Within r²SCAN, cubic titanium iron cobalt silicide TiFe3Co8Si4 (Pm-3m, no. 221) is found to have a K_0 of 227 GPa. Within r²SCAN, Ca16Hf15TeO48 (P1) is found to have a K_0 of 158 GPa. tetragonal strontium gallium telluride SrGa2Te4 (P4/nbm, no. 125) was studied in r²SCAN+rVV10, where its K_0 equals 29 GPa. Within r²SCAN, Co2MoN3 (Imm2) is found to have a K_0 of 147 GPa. Within r²SCAN+rVV10, tetragonal ordered Cd0.5Zn0.5Se (P-4m2, no. 115) is found to have a K_0 of 60 GPa. rhombohedral strontium iron oxide Sr3Fe2O6 (R-3c, no. 167) was studied in r²SCAN+U, where its K_0 equals 120 GPa. chalcopyrite beryllium silicon nitride was studied in r²SCAN, where its K_0 equals 238 GPa. Within r²SCAN, orthorhombic Ba3MgAu5 intermetallic (Pnma, no. 62) is found to have a K_0 of 41 GPa. Within r²SCAN+rVV10, monoclinic KLiAgAsSe2S2 (C2, no. 5) is found to have a K_0 of 32 GPa. Within r²SCAN, rhombohedral YOsIr intermetallic (R-3m, no. 166) is found to have a K_0 of 218 GPa. triclinic SrMo2(PO4)3 (P-1, no. 2) was studied in r²SCAN+U, where its K_0 equals 56 GPa. hexagonal YCu2Al3 intermetallic (P6/mmm, no. 191) was studied in r²SCAN, where its K_0 equals 108 GPa.